At the DLPNO-CCSD(T)/CBS//B3LYP-D4 plus ωB97M-V/SMD solvation level, the aqueous-phase attack of the OH⁻ ion that cleaves the Si–N bond of Si(OH)3-NHSiH3 (a cluster representing silicon nitride) (3 further explicit waters, etchant at 1 mol/L, associative path) (remark: this method missed its lab check; ωB97M-V's Si-N barriers are far below those from measured etch rates) shows a Gibbs free energy of activation ΔG‡ at 25 °C for the greatest climb from the reactants or any previously reached minimum of 60.0 kJ/mol and a log₁₀(k_TST/s⁻¹) per bond (25 °C, [etchant] = 1 M) of 2.3.
At the r2SCAN-D4/SMD//B3LYP-D4 level, the wet chemical oxidation of the Si-Ge bond in SiGe (cluster model SiH(OH)2-GeH3) by aqueous H2O2 (3 further explicit waters, etchant at 1 mol/L, an alternative to the lowest path found, multistep oxidation) (remark: this method missed its lab check; ωB97M-V's barriers for Ge and SiGe are far above those from measured etch rates) shows a Gibbs free energy of activation ΔG‡ at 25 °C for the greatest climb from the reactants or any previously reached minimum of 61.9 kJ/mol.
At the LC-ωPBE-D3(BJ)/SMD//B3LYP-D4 level, Si-O bond breaking by HF(aq) together with H3O⁺(aq) in a cluster model of HSQ (SiH(OH)2-OSiH3) (3 further explicit waters, etchant at 1 mol/L, its parts already together, associative path) (remark: this method missed its lab check) shows a Gibbs free energy of activation ΔG‡ at 25 °C for the greatest climb from the reactants or any previously reached minimum of 64.6 kJ/mol and a log10(k_Eyring/s⁻¹) per bond at 25 °C with 1 mol/L pre-associated etchant of 1.5.
At the r2SCAN-D4/SMD//B3LYP-D4 level, the wet chemical oxidation of the Ga-As bond in GaAs (cluster model Ga(OH)2(H2O)-AsH2) by aqueous H2O2 (no further explicit waters, etchant at 1 mol/L, an alternative to the lowest path found, multistep oxidation) (remark: this method missed its lab check; the metal has fewer neighbors than in many solids, so may react far more easily than its film; the metal may hold too few waters; ωB97M-V's barriers on metals are below measured ones) shows a Gibbs free energy of activation ΔG‡ at 25 °C for the greatest climb from the reactants or any previously reached minimum of 65.8 kJ/mol.
At the LC-ωPBE-D3(BJ)/SMD//B3LYP-D4 level, Ta-O bond breaking by H2SO4(aq) in Ta2O5 modeled as a TaO(OH)2-OTaO(OH)2 cluster (3 further explicit waters, etchant at 1 mol/L, its parts already together, an alternative to the lowest path found, a path on which the metal first binds the new group) (remark: this method missed its lab check; rough, as a constrained structure stands in for a saddle; the metal has fewer neighbors than in many solids, so may react far more easily than its film; the metal may hold too few waters; ωB97M-V's barriers on metals are below measured ones; forms with a further bridge, which can be much lower, were left out) shows a Gibbs free energy of activation ΔG‡ at 25 °C for the greatest climb from the reactants or any previously reached minimum of 70.5 kJ/mol.
At the r2SCAN-D4/SMD//B3LYP-D4 level, the aqueous cleavage of the Si-Si bond of SiH(SiH3)F-SiH3 (a cluster model of silicon) by OH⁻ (3 further explicit waters, etchant at 1 mol/L, an alternative to the lowest path found, associative path) (remark: this method missed its lab check) shows a Gibbs free energy of activation ΔG‡ at 25 °C for the greatest climb from the reactants or any previously reached minimum of 33.9 kJ/mol.
According to ωB97M-V/SMD//B3LYP-D4, Si–O bond cleavage by HF in the low-k organosilicate cluster model Si(CH3)(OH)2-OSiH3 in aqueous solution (3 further explicit waters, etchant at 1 mol/L, associative path) (remark: this method missed its lab check) has a Gibbs free energy of activation ΔG‡ at 25 °C for the greatest climb from the reactants or any previously reached minimum of 71.5 kJ/mol, a log₁₀(k_TST/s⁻¹) per bond (25 °C, [etchant] = 1 M) of 0.3 and a log10 of the bimolecular Eyring rate constant per bond (L mol⁻¹ s⁻¹, 25 °C, dilute limit) of 0.3.
At the DLPNO-CCSD(T)/CBS//B3LYP-D4 plus ωB97M-V/SMD solvation level, the wet-etch step in which aqueous OH⁻ breaks the Si-H bond of the silicon model cluster Si(SiH3)3-H (3 further explicit waters, etchant at 1 mol/L, associative path) (remark: this method missed its lab check) shows a Gibbs free energy of activation ΔG‡ at 25 °C for the greatest climb from the reactants or any previously reached minimum of 88.3 kJ/mol and a log₁₀(k_TST/s⁻¹) per bond (25 °C, [etchant] = 1 M) of -2.7.
At the ωB97M-V/C-PCM//B3LYP-D4 level, Ge-Si bond breaking by H2O in the water-solvated GeHF2-SiH3 cluster model of SiGe (3 further explicit waters, in pure water, an alternative to the lowest path found, associative path) (remark: this method missed its lab check; rough, as a constrained structure stands in for a saddle; ωB97M-V's barriers for Ge and SiGe are far above those from measured etch rates) shows a Gibbs free energy of activation ΔG‡ at 25 °C for the greatest climb from the reactants or any previously reached minimum of 190.0 kJ/mol.
At the PBE0-D3(BJ)/SMD//B3LYP-D4 level, the aqueous cleavage of the Si-H bond of Si(SiH3)3-H (a cluster model of silicon) by two HF (3 further explicit waters, etchant at 1 mol/L, its parts already together, direct path with no adduct) (remark: this method missed its lab check) shows a Gibbs free energy of activation ΔG‡ at 25 °C for the greatest climb from the reactants or any previously reached minimum of 101.0 kJ/mol and a log10(k_Eyring/s⁻¹) per bond at 25 °C with 1 mol/L pre-associated etchant of -4.9.
At the ωB97M-V/C-PCM//B3LYP-D4 level, the cleavage of the Si–O bond by aqueous F⁻ in the Si(OSiH3)F2-OSiH3 cluster model of SiO2 (3 further explicit waters, etchant at 1 mol/L, associative path) (remark: this method missed its lab check) shows a Gibbs free energy of activation ΔG‡ at 25 °C for the greatest climb from the reactants or any previously reached minimum of 61.2 kJ/mol and a log₁₀(k_TST/s⁻¹) per bond (25 °C, [etchant] = 1 M) of 2.1.
According to PBE0-D3(BJ)/SMD//B3LYP-D4, In-N bond breaking by HF(aq) in InN modeled as an In(OH)F(H2O)-NHIn(OH)2(H2O) cluster (3 further explicit waters, etchant at 1 mol/L, a path on which the metal first binds the new group) (remark: this method missed its lab check; the metal has fewer neighbors than in many solids, so may react far more easily than its film; the metal may hold too few waters; ωB97M-V's barriers on metals are below measured ones; forms with a further bridge, which can be much lower, were left out) has a Gibbs free energy of activation ΔG‡ at 25 °C for the greatest climb from the reactants or any previously reached minimum of 59.1 kJ/mol and a log₁₀(k_TST/s⁻¹) per bond (25 °C, [etchant] = 1 M) of 2.4.
According to ωB97M-V/SMD//B3LYP-D4, the reaction of HF2⁻(aq) with the low-k SiOCH model cluster Si(OSiH3)2(OH)-CH3 that cleaves the Si–C bond (3 further explicit waters, etchant at 1 mol/L, associative path) (remark: this method missed its lab check) has a Gibbs free energy of activation ΔG‡ at 25 °C for the greatest climb from the reactants or any previously reached minimum of 158.8 kJ/mol, a log₁₀(k_TST/s⁻¹) per bond (25 °C, [etchant] = 1 M) of -15.0 and a log10 of the bimolecular Eyring rate constant per bond (L mol⁻¹ s⁻¹, 25 °C, dilute limit) of -15.0.
At the LC-ωPBE-D3(BJ)/SMD//B3LYP-D4 level, the aqueous cleavage of the Si-Si bond of SiH(SiH3)2-SiH3 (a cluster model of silicon) by F⁻ (3 further explicit waters, etchant at 1 mol/L, an alternative to the lowest path found, direct path with no adduct) (remark: this method missed its lab check) shows a Gibbs free energy of activation ΔG‡ at 25 °C for the greatest climb from the reactants or any previously reached minimum of 142.4 kJ/mol.
According to ωB97M-V/SMD//B3LYP-D4, the oxidation of the Ge–H bond in the SiGe cluster model Ge(SiH3)(OH)2–H by HO2⁻ in water (3 further explicit waters, etchant at 1 mol/L, one-step oxidation) (remark: this method missed its lab check; probably too high, as this functional overestimates saddles with a long O-O bond; ωB97M-V's barriers for Ge and SiGe are far above those from measured etch rates) has a Gibbs free energy of activation ΔG‡ at 25 °C for the greatest climb from the reactants or any previously reached minimum of 100.9 kJ/mol, a log₁₀(k_TST/s⁻¹) per bond (25 °C, [etchant] = 1 M) of -4.9 and a log10 of the bimolecular Eyring rate constant per bond (L mol⁻¹ s⁻¹, 25 °C, dilute limit) of -4.9.
At the ωB97M-V/C-PCM//B3LYP-D4 level, the aqueous cleavage of the Si-O bond of Si(OPO(OH)2)(OSiH3)2-OSiH3 (a cluster model of SiO2) by H3PO4 (3 further explicit waters, etchant at 1 mol/L, an alternative to the lowest path found, associative path) (remark: this method missed its lab check) shows a Gibbs free energy of activation ΔG‡ at 25 °C for the greatest climb from the reactants or any previously reached minimum of 45.4 kJ/mol.
According to r2SCAN-D4/SMD//B3LYP-D4, Si–O bond cleavage by H2SO4 in the low-k organosilicate cluster model Si(OSiH3)2(CH3)-OSiH3 in aqueous solution (3 further explicit waters, etchant at 1 mol/L, its parts already together, associative path) (remark: this method missed its lab check) has a Gibbs free energy of activation ΔG‡ at 25 °C for the greatest climb from the reactants or any previously reached minimum of 87.8 kJ/mol and a log10(k_Eyring/s⁻¹) per bond at 25 °C with 1 mol/L pre-associated etchant of -2.6.
According to r2SCAN-D4/SMD//B3LYP-D4, aqueous-phase rupture of the Si–O linkage in Si(OH)3-OGe(OH)3, a cluster mimicking the oxide on SiGe, by the OH⁻ anion (3 further explicit waters, etchant at 1 mol/L, associative path) (remark: this method missed its lab check) has a Gibbs free energy of activation ΔG‡ at 25 °C for the greatest climb from the reactants or any previously reached minimum of 49.0 kJ/mol and a log₁₀(k_TST/s⁻¹) per bond (25 °C, [etchant] = 1 M) of 4.2.
According to PBE0-D3(BJ)/SMD//B3LYP-D4, the aqueous cleavage of the Y-O bond of Y(OH)2(H2O)-OSi(OH)3 (a cluster model of a silicate of Y) by F⁻ (3 further explicit waters, etchant at 1 mol/L, an alternative to the lowest path found, a path on which the metal first binds the new group) (remark: this method missed its lab check; the metal has fewer neighbors than in many solids, so may react far more easily than its film; the metal may hold too few waters; ωB97M-V's barriers on metals are below measured ones; forms with a further bridge, which can be much lower, were left out) has a Gibbs free energy of activation ΔG‡ at 25 °C for the greatest climb from the reactants or any previously reached minimum of 32.2 kJ/mol.
At the LC-ωPBE-D3(BJ)/SMD//B3LYP-D4 level, Si-N bond breaking by H2O in the water-solvated Si(CH3)(NH2)2-NHSiH3 cluster model of SiCN (3 further explicit waters, in pure water, associative path) (remark: this method missed its lab check; ωB97M-V's Si-N barriers are far below those from measured etch rates) shows a Gibbs free energy of activation ΔG‡ at 25 °C for the greatest climb from the reactants or any previously reached minimum of 72.9 kJ/mol and a base-10 logarithm of the per-bond Eyring rate (s⁻¹) in neat water at 25 °C of 0.0.
According to PBE0-D3(BJ)/SMD//B3LYP-D4, Ge-O bond breaking by HCl(aq) in GeO2 modeled as a GeCl(OH)2-OGeH3 cluster (3 further explicit waters, etchant at 1 mol/L, its parts already together, associative path) (remark: this method missed its lab check) has a Gibbs free energy of activation ΔG‡ at 25 °C for the greatest climb from the reactants or any previously reached minimum of 35.8 kJ/mol and a log10(k_Eyring/s⁻¹) per bond at 25 °C with 1 mol/L pre-associated etchant of 6.5.
According to PBE0-D3(BJ)/SMD//B3LYP-D4, the aqueous oxidation of the Ge-H bond of Ge(GeH3)3-H (a cluster model of germanium) by peracetic acid (3 further explicit waters, etchant at 1 mol/L, one-step oxidation) (remark: this method missed its lab check; B3LYP-D4 and ωB97M-V disagree, so the saddle may be misplaced; ωB97M-V's barriers for Ge and SiGe are far above those from measured etch rates) has a Gibbs free energy of activation ΔG‡ at 25 °C for the greatest climb from the reactants or any previously reached minimum of 89.2 kJ/mol and a log₁₀(k_TST/s⁻¹) per bond (25 °C, [etchant] = 1 M) of -2.8.
At the DLPNO-CCSD(T)/CBS//B3LYP-D4 plus ωB97M-V/SMD solvation level, the aqueous cleavage of the Ge-O bond of Ge(OH)3-OH by HF (3 further explicit waters, etchant at 1 mol/L, associative path) (remark: this method missed its lab check) shows a Gibbs free energy of activation ΔG‡ at 25 °C for the greatest climb from the reactants or any previously reached minimum of 52.2 kJ/mol and a log₁₀(k_TST/s⁻¹) per bond (25 °C, [etchant] = 1 M) of 3.7.
At the r2SCAN-D4/SMD//B3LYP-D4 level, the aqueous cleavage of the Si-Si bond of SiH(OH)-Si on an edge of a ten-atom cage cut from silicon and capped with H, as on a (100) face (a cluster model of silicon) by OH⁻ (3 further explicit waters, etchant at 1 mol/L, an alternative to the lowest path found, direct path with no adduct) (remark: this method missed its lab check) shows a Gibbs free energy of activation ΔG‡ at 25 °C for the greatest climb from the reactants or any previously reached minimum of 62.1 kJ/mol.
At the LC-ωPBE-D3(BJ)/SMD//B3LYP-D4 level, the aqueous cleavage of the Si-O bond of Si(SiH3)3-OH (a cluster model of silicon) by H3PO4 (3 further explicit waters, etchant at 1 mol/L, direct path with no adduct) (remark: this method missed its lab check) shows a Gibbs free energy of activation ΔG‡ at 25 °C for the greatest climb from the reactants or any previously reached minimum of 53.8 kJ/mol and a log₁₀(k_TST/s⁻¹) per bond (25 °C, [etchant] = 1 M) of 3.4.
According to LC-ωPBE-D3(BJ)/SMD//B3LYP-D4, the aqueous cleavage of the Si-Cl bond of Si(OSiH3)2(OH)-Cl (a cluster model of SiO2 with leftover Cl) by acid hydrolysis with H3O⁺ (3 further explicit waters, etchant at 1 mol/L, associative path) (remark: this method missed its lab check; probably too high, as the hydronium must stay beside the bond) has a Gibbs free energy of activation ΔG‡ at 25 °C for the greatest climb from the reactants or any previously reached minimum of 74.5 kJ/mol and a log₁₀(k_TST/s⁻¹) per bond (25 °C, [etchant] = 1 M) of -0.3.
According to PBE0-D3(BJ)/SMD//B3LYP-D4, Si–N scission by OH⁻(aq) in SiH3-NHSiH3 (H-rich nitride/polysilazane cluster model) (3 further explicit waters, etchant at 1 mol/L, an alternative to the lowest path found, associative path) (remark: this method missed its lab check; the vibrations don't confirm a saddle; ωB97M-V's Si-N barriers are far below those from measured etch rates) has a Gibbs free energy of activation ΔG‡ at 25 °C for the greatest climb from the reactants or any previously reached minimum of 48.0 kJ/mol.
At the PBE0-D3(BJ)/SMD//B3LYP-D4 level, the aqueous cleavage of the Si-N bond of Si(NH2)3-N(SiH3)2 (a cluster model of silicon nitride) by HCl (3 further explicit waters, etchant at 1 mol/L, its parts already together, direct path with no adduct) (remark: this method missed its lab check; probably overstates the barrier, as another protonated group would leave first; ωB97M-V's Si-N barriers are far below those from measured etch rates) shows a Δ‡G at 25 °C (greatest increase from the reactants or any preceding local minimum, counting those off the path) of 162.6 kJ/mol and a log10(k_Eyring/s⁻¹) per bond at 25 °C with 1 mol/L pre-associated etchant of -15.7.
According to ωB97M-V/C-PCM//B3LYP-D4, the aqueous cleavage of the In-P bond of In(OH)2(H2O)-PH2 (a cluster model of InP) by water (1 further explicit water, in pure water, hydrolysis) (remark: this method missed its lab check; the metal has fewer neighbors than in many solids, so may react far more easily than its film; the metal may hold too few waters; ωB97M-V's barriers on metals are below measured ones) has a Gibbs free energy of activation ΔG‡ at 25 °C for the greatest climb from the reactants or any previously reached minimum of 98.9 kJ/mol and a base-10 logarithm of the per-bond Eyring rate (s⁻¹) in neat water at 25 °C of -4.5.
According to PBE0-D3(BJ)/SMD//B3LYP-D4, aqueous-phase OH⁻ attack cleaving the B–O linkage of a BF2-OSi(OH)3 cluster representing borosilicate glass (3 further explicit waters, etchant at 1 mol/L, an alternative to the lowest path found, associative path) (remark: this method missed its lab check; rough, as a constrained structure stands in for a saddle) has a Gibbs free energy of activation ΔG‡ at 25 °C for the greatest climb from the reactants or any previously reached minimum of 93.7 kJ/mol.
According to PBE0-D3(BJ)/SMD//B3LYP-D4, Ge-H bond oxidation by H2O2 in water (SiGe cluster model Ge(SiH3)2(OH)-H) (3 further explicit waters, etchant at 1 mol/L, one-step oxidation) (remark: this method missed its lab check; B3LYP-D4 and ωB97M-V disagree, so the saddle may be misplaced; ωB97M-V's barriers for Ge and SiGe are far above those from measured etch rates) has a Gibbs free energy of activation ΔG‡ at 25 °C for the greatest climb from the reactants or any previously reached minimum of 119.6 kJ/mol and a log₁₀(k_TST/s⁻¹) per bond (25 °C, [etchant] = 1 M) of -8.2.
According to LC-ωPBE-D3(BJ)/SMD//B3LYP-D4, the aqueous cleavage of the Si-N bond of SiCl(OH)2-NHSiH3 (a cluster model of nitride with leftover Cl) by water (3 further explicit waters, in pure water, associative path) (remark: this method missed its lab check; ωB97M-V's Si-N barriers are far below those from measured etch rates) has a Gibbs free energy of activation ΔG‡ at 25 °C for the greatest climb from the reactants or any previously reached minimum of 59.3 kJ/mol and a base-10 logarithm of the per-bond Eyring rate (s⁻¹) in neat water at 25 °C of 2.4.